DFT results

At the PBEsol on HSE06 geometries level, the Mg<sub>Ga</sub>-Li<sub>Ga</sub> associate in alpha-gallium nitride (charge -1, spin 1, about Cs symmetry, nucleus: Ga with 4 N at 1.92 to 1.96 Å, 1.92 Å from the atom with the most spin, mean of 2 alike) shows a ⁶⁹Ga nuclear quadrupole coupling eQV_zz/h of 10.6 MHz and a Voronoi spin population of the atom of -0.001 electrons.
At the PBEsol on HSE06 geometries level, the Cl<sub>O</sub>-C<sub>O</sub> associate in beta-gallium(III) oxide in #12 (charge 0, spin 1/2, on the O site with 3 Ga at a mean 1.91 Å and the O site with 4 Ga at a mean 2.01 Å, about Cs symmetry, nucleus: Ga with 3 O at 1.84 to 1.88 Å and 1 C at 1.91 Å, 1.91 Å from the atom with the most spin) (remark: this charge is never the stable one) shows a ⁶⁹Ga nuclear quadrupole coupling eQV_zz/h of -46.2 MHz and a Voronoi spin population of the atom of 0.007 electrons.